According to r²SCAN shifted to the HSE06 gap, Rb3Na2PuF9 (P-3m1) has a static refractive index n(0) of 1.44, an ε_∞ of 2.07, a real refractive index (589 nm) of 1.44, a long-wavelength refractive-index anisotropy of 0.024, a birefringence Δn at 589 nm of 0.026 and an Abbe number (ν_d) of 82.

According to r2SCAN, Mg4Pt5Ga (P4/mmm) has a ħω_p of 5.94 eV, an RMS Fermi velocity of 8.38 ×10⁵ m/s, a ρ_0 × λ of 13.9 ×10⁻¹⁶ Ω m², a minimum plasma frequency of 5.84 eV, a plasma frequency along the direction where it is highest of 5.98 eV and a resistivity–mean free path product along the best axis of 13.2 ×10⁻¹⁶ Ω m².

According to r²SCAN+rVV10, C14H20Cl2N2Na2O7S2 (C2) has a n(H 1s) per atom summed over filled states of 0.6, a H 1s-band center vs. VBM (occupied states) of -5.48 eV, a n(S 3p) per atom summed over filled states of 1.5, a S 3p-band center vs. VBM (occupied states) of -6.95 eV, a n(Cl 3p) per atom summed over filled states of 4.9 and a Cl 3p-band center vs. VBM (occupied states) of -2.99 eV.

According to r2SCAN, ScHfGa3 (Cmcm) has a 11 component of the elastic stiffness tensor in Voigt notation of 118 GPa, a 12 component of the elastic stiffness tensor in Voigt notation of 67.4 GPa, a 13 component of the elastic stiffness tensor in Voigt notation of 95.2 GPa, a 22 component of the elastic stiffness tensor in Voigt notation of 224 GPa, a 23 component of the elastic stiffness tensor in Voigt notation of 54.8 GPa and a 33 component of the elastic stiffness tensor in Voigt notation of 197 GPa.

According to r2SCAN, CaThN2 (I41/amd) has an electron effective mass m* of 0.42 m_e.

At the r2SCAN level, Sr3Zn3Al8 (Immm) shows an E_form of -0.20 eV per atom.

At the r²SCAN+rVV10 level, CuRe2O8·4H2O (P-1) shows an effective density of states at the valence band edge at room temperature of 1e+21 cm^-3, an energy separation to the next valence band of the same spin of 0.85 eV and a magnitude of the VBM offset between spin channels of 0.58 eV.

At the r2SCAN level, TiNi6Zn (P4/mmm) shows an absolute value of the nuclear quadrupole coupling constant of zinc of 2.25 MHz and a Zn NQR frequency ν_NQR (highest line) of 0.674 MHz.

According to r2SCAN, MgRuNbO6 (P42nm) has an energy separation to the next valence band of the same spin of 0.03 eV.

At the r²SCAN shifted to the HSE06 gap level, SrMnRhO6 (P312) shows a refractive index at 589 nm (E ⊥ c) of 4.16 and a refractive index along the c axis at 589 nm of 3.41.

At the r²SCAN+U+rVV10 level, BaAgMnCl6 (P-31c) shows a mean atoms-in-molecules (AIM) charge on Ag of 0.78 e, a mean atoms-in-molecules (AIM) charge on Ba of 1.63 e, a mean atoms-in-molecules (AIM) charge on Mn of 1.52 e and a mean atoms-in-molecules (AIM) charge on Cl of -0.66 e.

According to r²SCAN shifted to the HSE06 gap + spin-orbit coupling, SrPbS2 (P4/mmm) has a refractive index at 589 nm (E ⊥ c) of 3.54 and a refractive index along the c axis at 589 nm of 3.64.

According to r²SCAN+U+rVV10, MnIF2 (C2/m) has an E_form of -2.05 eV per atom.

At the r2SCAN level, Ca3Ga2N4 (C2/c) shows a 44 component of the elastic stiffness tensor in Voigt notation of 84.4 GPa, a 55 component of the elastic stiffness tensor in Voigt notation of 79.9 GPa, a 66 component of the elastic stiffness tensor in Voigt notation of 77.7 GPa, a 15 component of the elastic stiffness tensor in Voigt notation of -10.7 GPa, a 25 component of the elastic stiffness tensor in Voigt notation of 21.2 GPa and a 35 component of the elastic stiffness tensor in Voigt notation of 15.0 GPa.

According to r2SCAN, Ca2AuIn7 (P-4m2) has a principal EFG component V_zz at the Ca site of 0.90 ×10²¹ V/m², a η of the EFG at Ca of 0.57, an absolute value of the nuclear quadrupole coupling constant of calcium of 0.887 MHz and a Ca NQR frequency ν_NQR (highest line) of 0.184 MHz.

At the r2SCAN level, NiPd2Te4 (C2/m) shows an interband ε_2 at 3 eV of 7.9 and an interband ε_2 at 5 eV of 5.2.